{"compound": "YMg5Ni2", "space_group": "Immm", "method": "r2SCAN", "volume-specific absorption cross-section σ_abs/V of a small sphere in H₂O (400–700 nm) [μm²/μm³]": 16, "volume-specific absorption cross-section σ_abs/V of a small sphere in H₂O (700–1350 nm) [μm²/μm³]": 4.6}
{"compound": "Nb6NiAl2", "space_group": "P-62m", "method": "r2SCAN", "volume-specific absorption cross-section σ_abs/V of a small sphere in H₂O (400–700 nm) [μm²/μm³]": 12, "volume-specific absorption cross-section σ_abs/V of a small sphere in H₂O (700–1350 nm) [μm²/μm³]": 3.7}
{"compound": "LaScAu4In2", "space_group": "R-3m", "method": "r2SCAN", "volume-specific absorption cross-section σ_abs/V of a small sphere in H₂O (400–700 nm) [μm²/μm³]": 23, "volume-specific absorption cross-section σ_abs/V of a small sphere in H₂O (700–1350 nm) [μm²/μm³]": 3.8}
{"compound": "SnPtLa2", "space_group": "#38", "method": "r2SCAN", "volume-specific absorption cross-section σ_abs/V of a small sphere in H₂O (400–700 nm) [μm²/μm³]": 18, "volume-specific absorption cross-section σ_abs/V of a small sphere in H₂O (700–1350 nm) [μm²/μm³]": 5.0}
{"compound": "Zn4Cu3Ru", "space_group": "#123", "method": "r2SCAN", "volume-specific absorption cross-section σ_abs/V of a small sphere in H₂O (400–700 nm) [μm²/μm³]": 18, "volume-specific absorption cross-section σ_abs/V of a small sphere in H₂O (700–1350 nm) [μm²/μm³]": 5.0}
{"compound": "Mg2Au8Sb", "space_group": "C2/m", "method": "r2SCAN", "volume-specific absorption cross-section σ_abs/V of a small sphere in H₂O (400–700 nm) [μm²/μm³]": 16, "volume-specific absorption cross-section σ_abs/V of a small sphere in H₂O (700–1350 nm) [μm²/μm³]": 2.9}
{"compound": "AuPd2Mg3Sc3", "space_group": "#189", "method": "r2SCAN", "volume-specific absorption cross-section σ_abs/V of a small sphere in H₂O (400–700 nm) [μm²/μm³]": 26, "volume-specific absorption cross-section σ_abs/V of a small sphere in H₂O (700–1350 nm) [μm²/μm³]": 5.0}
{"compound": "YbCsS2", "space_group": "#166", "method": "r2SCAN+rVV10", "volume-specific absorption cross-section σ_abs/V of a small sphere in H₂O (400–700 nm) [μm²/μm³]": 2.7, "volume-specific absorption cross-section σ_abs/V of a small sphere in H₂O (700–1350 nm) [μm²/μm³]": 3.3}
{"compound": "Ag4Mg8Sr", "space_group": "#139", "method": "r2SCAN", "volume-specific absorption cross-section σ_abs/V of a small sphere in H₂O (400–700 nm) [μm²/μm³]": 22, "volume-specific absorption cross-section σ_abs/V of a small sphere in H₂O (700–1350 nm) [μm²/μm³]": 2.0}
{"compound": "MgPd6Zn5", "space_group": "Cmmm", "method": "r2SCAN", "volume-specific absorption cross-section σ_abs/V of a small sphere in H₂O (400–700 nm) [μm²/μm³]": 26, "volume-specific absorption cross-section σ_abs/V of a small sphere in H₂O (700–1350 nm) [μm²/μm³]": 4.8}
{"compound": "Sn12Au4Sr", "space_group": "#204", "method": "r2SCAN", "volume-specific absorption cross-section σ_abs/V of a small sphere in H₂O (400–700 nm) [μm²/μm³]": 11, "volume-specific absorption cross-section σ_abs/V of a small sphere in H₂O (700–1350 nm) [μm²/μm³]": 2.8}
{"compound": "GaRhNiSc", "space_group": "#216", "method": "r2SCAN", "volume-specific absorption cross-section σ_abs/V of a small sphere in H₂O (400–700 nm) [μm²/μm³]": 16, "volume-specific absorption cross-section σ_abs/V of a small sphere in H₂O (700–1350 nm) [μm²/μm³]": 6.8}
{"compound": "Hf9Mo4B", "space_group": "P63/mmc", "method": "r2SCAN", "volume-specific absorption cross-section σ_abs/V of a small sphere in H₂O (400–700 nm) [μm²/μm³]": 11, "volume-specific absorption cross-section σ_abs/V of a small sphere in H₂O (700–1350 nm) [μm²/μm³]": 3.9}
{"compound": "Tc3Ir", "space_group": "P63/mmc", "method": "r2SCAN", "volume-specific absorption cross-section σ_abs/V of a small sphere in H₂O (400–700 nm) [μm²/μm³]": 5.6, "volume-specific absorption cross-section σ_abs/V of a small sphere in H₂O (700–1350 nm) [μm²/μm³]": 3.7}
{"compound": "Al8Sc3La", "space_group": "#160", "method": "r2SCAN", "volume-specific absorption cross-section σ_abs/V of a small sphere in H₂O (400–700 nm) [μm²/μm³]": 13, "volume-specific absorption cross-section σ_abs/V of a small sphere in H₂O (700–1350 nm) [μm²/μm³]": 3.6}
{"compound": "Sc3Se2S2", "space_group": "#12", "method": "r2SCAN", "volume-specific absorption cross-section σ_abs/V of a small sphere in H₂O (400–700 nm) [μm²/μm³]": 4.1, "volume-specific absorption cross-section σ_abs/V of a small sphere in H₂O (700–1350 nm) [μm²/μm³]": 16}
{"compound": "Au5Hf", "space_group": "#65", "method": "r2SCAN", "volume-specific absorption cross-section σ_abs/V of a small sphere in H₂O (400–700 nm) [μm²/μm³]": 18, "volume-specific absorption cross-section σ_abs/V of a small sphere in H₂O (700–1350 nm) [μm²/μm³]": 5.5}
{"compound": "Dy", "space_group": "Im-3m", "method": "r2SCAN", "volume-specific absorption cross-section σ_abs/V of a small sphere in H₂O (400–700 nm) [μm²/μm³]": 18, "volume-specific absorption cross-section σ_abs/V of a small sphere in H₂O (700–1350 nm) [μm²/μm³]": 10}
{"compound": "Sc5RuIn4", "space_group": "P4/mmm", "method": "r2SCAN", "volume-specific absorption cross-section σ_abs/V of a small sphere in H₂O (400–700 nm) [μm²/μm³]": 15, "volume-specific absorption cross-section σ_abs/V of a small sphere in H₂O (700–1350 nm) [μm²/μm³]": 5.9}
{"compound": "Al5Pd3La2", "space_group": "#72", "method": "r2SCAN", "volume-specific absorption cross-section σ_abs/V of a small sphere in H₂O (400–700 nm) [μm²/μm³]": 19, "volume-specific absorption cross-section σ_abs/V of a small sphere in H₂O (700–1350 nm) [μm²/μm³]": 5.9}
{"compound": "In3Pt2RhLa3", "space_group": "#189", "method": "r2SCAN", "volume-specific absorption cross-section σ_abs/V of a small sphere in H₂O (400–700 nm) [μm²/μm³]": 18, "volume-specific absorption cross-section σ_abs/V of a small sphere in H₂O (700–1350 nm) [μm²/μm³]": 6.8}
{"compound": "Y4SbSe3", "space_group": "#139", "method": "r2SCAN+rVV10", "volume-specific absorption cross-section σ_abs/V of a small sphere in H₂O (400–700 nm) [μm²/μm³]": 21, "volume-specific absorption cross-section σ_abs/V of a small sphere in H₂O (700–1350 nm) [μm²/μm³]": 23}
{"compound": "CoNiGa2", "space_group": "Cmcm", "method": "r2SCAN", "volume-specific absorption cross-section σ_abs/V of a small sphere in H₂O (400–700 nm) [μm²/μm³]": 19, "volume-specific absorption cross-section σ_abs/V of a small sphere in H₂O (700–1350 nm) [μm²/μm³]": 8.7}
{"compound": "Au2PdMn", "space_group": "#119", "method": "r2SCAN", "volume-specific absorption cross-section σ_abs/V of a small sphere in H₂O (400–700 nm) [μm²/μm³]": 17, "volume-specific absorption cross-section σ_abs/V of a small sphere in H₂O (700–1350 nm) [μm²/μm³]": 6.6}